Calculated properties

At the HSE06 with spin-orbit coupling where it matters, over all directions level, BaAg2SnS4 (I222) shows a mean electron mass of 0.31 m_e.
At the r2SCAN level, AgAlCr4Se8 (F-43m, #216) shows a bulk modulus of 76 GPa.
At the r2SCANh level, CaMo2O4 (I-4m2, #119) shows a theoretical band gap of 1.9 eV.
At the GW (G0W0@r2SCAN) level, Sr3CdO4 (Pm-3m) (start: r²SCAN) shows a theoretical band gap of 2.1 eV.
According to r2SCAN, GaSiO3 (P21, #4) has a bulk modulus of 40 GPa.
At the perturbation theory (r2SCAN) level, Bi3InTe6 (R3m) shows an electronic permittivity, as AMSET was given it of 22.3.
According to Boltzmann equation in r2SCAN, YWN2 (P-1, #2) (temperature: 300, grain: 20) has a mean width of the phonons, as a share of their frequency, at 300 K by the Boltzmann equation in r2SCAN of 0.70 % and a share of the lattice thermal conductivity that is tunnelling between modes at 300 K by the Boltzmann equation in r2SCAN of 1.35 %.
According to r2SCAN+rVV10, Th3Ge2 (P4/mbm, #127) has an energy of formation of -0.8 eV/atom.
At the r2SCAN level, Er2Pd3Ga5 (Cmc21, #36) shows a spread of the superconducting gap over the Fermi surface in r2SCAN of 36 %, a coherence length without defects in r2SCAN of 441 nm, a London penetration depth without defects in r2SCAN of 63 nm, a product of λ and the phonons' mean square energy in r2SCAN of 83 meV² and a logarithmic mean energy of the phonons that couple in r2SCAN of 9.1 meV.
At the r2SCAN level, Y3Se3S (I4132, #214) shows a contrast of the reflectance between polarisations at 633 nm of 0 points, a mean ε2 of the transitions between bands from 800 to 2500 nm of 5.0, a mean absorption of a small sphere in water from 700 to 1350 nm of 18.4 μm² per μm³ and a mean absorption of a small sphere in water from 400 to 700 nm of 4.1 μm² per μm³.
At the r2SCAN level, RbPd3O6 (C2/m, #12) shows a largest atomic moment of 0.53 μB, a magnetisation of 0.00 T and a lead of parallel spins over the best other order of -2 meV per magnetic atom.
At the PBEsol level, BaLaO (P4/nmm, #129) (compare: mixture) shows a volume in PBEsol of 36.46 Å³ per atom, a formation energy in PBEsol of -1.850 eV per atom and a largest moment on an atom in PBEsol of 0.23 μB.